Computed values

We ran PBEsol on HSE06 geometries on B on Si's site next to N on O's site in Si2N2O in Cmc21 (charge 0, spin 1, about C1 symmetry) (remark: such values missed their lab check; not corrected for spin contamination) and found that its D$_{SS}$ is 29542 MHz and its absolute value of the rhombic ZFS parameter E (spin-spin part) is 202 MHz. When Cd on C's site in C in Fd-3m (charge 0, spin 1, about C3v symmetry) is calculated with hybrid DFT (HSE06) (remark: such values missed their lab check; not corrected for spin contamination), the D$_{SS}$ is 2331 MHz and the absolute value of the rhombic ZFS parameter E (spin-spin part) is 0.00 MHz. We ran r²SCAN on HSE06 geometries on the carbon-scandium pair (C$_{\mathrm{O}}$–Sc$_{\mathrm{Hf}}$) in monoclinic hafnium dioxide in P2$_1$/c (charge state +1, S = 1, O site with 3 Hf neighbors at 2.08 Å on average, approximate C1 symmetry) (remark: such values missed their lab check; the ground state is unsure; not corrected for spin contamination) and found that its D$_{SS}$ is 17188 MHz and its absolute value of the rhombic ZFS parameter E (spin-spin part) is 159 MHz. We ran r²SCAN on HSE06 geometries on Bi on Si's site next to a vacancy of Si in diamond cubic Si in Fd-3m (charge -1, spin 1, about C3v symmetry) (remark: such values missed their lab check; not corrected for spin contamination) and found that its D$_{SS}$ is 469 MHz and its absolute value of the rhombic ZFS parameter E (spin-spin part) is 0.00 MHz. We ran r²SCAN on HSE06 geometries on the nitrogen-vacancy pair (N$_{\mathrm{O}}$–Va$_{\mathrm{Al}}$) in theta-aluminium oxide (charge -2, spin 1, on the Al site with 4 O at a mean 1.77 Å and the O site with 3 Al at a mean 1.83 Å, about Cs symmetry) (remark: such values missed their lab check; not corrected for spin contamination) and found that its D$_{SS}$ is 48806 MHz and its absolute value of the rhombic ZFS parameter E (spin-spin part) is 453 MHz.